Calculated properties

r2SCAN on HSE06 geometries run on wurtzite aluminum nitride (space group P6_3mc, hexagonal), Be_Al–Va_N, charge -1, spin 1/2, about Cs symmetry, nucleus: Al with 3 N at 1.92 to 1.96 Å, 2.98 Å from the atom with the most spin, mean of 2 alike (remark: the sign means little, as η is near 1) finished: aluminum-27 nuclear quadrupole coupling eQV_zz/h = 4.86 MHz